First-principles data

HSE06 predicts that molecular O2 at an interstitial site in a-InGaZnO4 generated with a cooling rate of 3 K/ps (cavity-adjacent position occupied in the 0 charge state by spin-triplet O2, both O atoms uncoordinated by metal) (remark: a learned potential made the glass; not checked against measurements, and a related check on crystals missed; one site in one model) has a (0/2-) transition level below the conduction band of 0.29 eV, a (0/-) acceptor level below the conduction band of 0.44 eV and a (-/2-) double acceptor level below the conduction band of 0.13 eV.